Calculations on SrCaN4 (C2) (+1% uniaxial strain along [010]) with MACE-MPA-0 (machine-learned potential) yield a lowest optical phonon frequency at Γ (imaginary shown as negative) of 61.82 cm-1.
With DFT (LDA), we obtain for LaPdAuAg (No. 160) a ΔEf of -0.54 eV per atom.
With SOGGA, we obtain for RbCsPtF6 (No. 149) (remark: without LO-TO splitting) a maximum zone-center phonon frequency (no LO-TO splitting) of 573 cm-1.
With PBEsol+DMFT, we obtain for TiAg2In (No. 10) (fixed ZrAg2In cell) a maximum PM-phase persistent d-shell moment of 0.545 Bohr magnetons, a maximum instantaneous local moment of a d shell of 1.773 Bohr magnetons and a quasiparticle mass enhancement of 1.412.
Calculations on Sc4HfAg (No. 123) with PET-OMat-S (machine-learned potential) yield a K0 of 65 GPa.
Calculations on LaFI2 (No. 194) with HSE06+D3 yield a cell volume per atom of 31.9 Å^3/atom.
With r2SCAN0, we obtain for Ga3NAs2 (I-4m2) (+1% biaxial strain in the (001) plane) a calculated band-gap energy of 1.16 eV.
With PET-MAD-S 1.6 (machine-learned potential), we obtain for Ba3Mg2Cu2As4 (P-3m1) a ΔEf of -1.03 eV per atom.
With DFT-r2SCAN, we obtain for Gd3CoSn (No. 221) (remark: without LO-TO splitting) a maximum zone-center phonon frequency (no LO-TO splitting) of 168 cm-1.
Calculations on RbNaZn2As2 (P-3m1) (on the lattice of RbNaZn2P2) with evGW0@PBEsol yield a calculated minimum direct band gap of 1.248 eV.
Calculations on SnCdS2 (Pm) (on the lattice of SnGeS2) with rev-vdW-DF2 (remark: doubtful: the gap is so narrow that the bands may be crossed or inverted) yield a calculated minimum direct band gap of 0.856 eV.
With r2SCAN+D3(BJ), we obtain for V2MoTe6 (No. 12) (uniaxial [010] strain of -2.25%, laterally clamped) (remark: without LO-TO splitting) a maximum zone-center phonon frequency (no LO-TO splitting) of 328 cm-1.
With DFT-r2SCAN, we obtain for BaZn2Al2 (No. 123) a room-temperature resistivity of 23.7 μΩ-cm.
Calculations on Co2Si (Fm-3m) with DFT-HSE06 (remark: doubtful) yield a lowest optical phonon frequency at Γ (imaginary shown as negative) of -364.0 cm-1.
With DFT-r2SCAN, we obtain for stannite-type copper cadmium tin sulphide (remark: without LO-TO splitting) a maximum zone-center phonon frequency (no LO-TO splitting) of 346 cm-1.
With DFT-r2SCAN, we obtain for LuAl3O6 (No. 146) an electron effective mass of 0.42 m₀.
Calculations on AgCuCdGeSe2S2 (No. 5) with PET-OMAD-S+D3(BJ) (machine-learned potential) yield a cell volume per atom of 21.6 Å^3/atom.
With SevenNet-0 (machine-learned potential), we obtain for NiZnGa (Pmmm) (remark: without LO-TO splitting) a maximum zone-center phonon frequency (no LO-TO splitting) of 293 cm-1.
With r2SCAN+SOC, we obtain for AgCuF6 (No. 148) a net spin moment of 0.01 Bohr magnetons per atom.
Calculations on Ir5LiAl4 (No. 123) (fixed Ir5ZnAl4 cell) with DFT-HSE06 yield a density of states within about 0.2 eV of the Fermi energy of 0.152 states/eV per atom.
With DFT (LDA), we obtain for ordered InSe0.75S0.25 (No. 160) a calculated minimum direct band gap of 0.316 eV.
With DFT-PBEsol, we obtain for CaPtP (No. 194) a C33 of 107.7 GPa, a C44 of 34.46 GPa, an intraband plasma frequency ωp (isotropic average) of 5.405 eV, a ħω_p,ab of 6.473 eV, a Drude ħω_p (c-axis component) of 1.958 eV and a ρ × λ (directional average) of 13.12 10⁻¹⁶ Ω m².
Calculations on Y3LuCo4 (Cm) (at 5 GPa) with r2SCAN+SOC yield a cell volume per atom of 18.5 Å^3/atom.
Calculations on Nb3Bi (No. 223) with PET-OMAD-S (machine-learned potential) (remark: without LO-TO splitting) yield a maximum zone-center phonon frequency (no LO-TO splitting) of 212 cm-1.